{"formula": "H-covered Si(001)-2×1, strained by −1.5% in its plane", "case": "neutral Ge atom on Si's site, 2.29 nm² cell", "xc": "HSE06-D3(BJ)//r²SCAN+rVV10", "remark": "r2SCAN+rVV10 missed its lab check", "segregation energy to the 6th atomic layer from the 9th (negative = energetically favored) [eV]": 0.00}
{"formula": "Si(001)-(2×1)-H surface with the in-plane lattice strained +3.0% from its unstrained value", "case": "neutral Sn atom on Si's site, cell cross-section 2.51 nm² parallel to the surface", "xc": "RPBE//r²SCAN+rVV10", "remark": "r2SCAN+rVV10 missed its lab check", "segregation energy to the 6th atomic layer from the 9th (negative = energetically favored) [eV]": -0.02}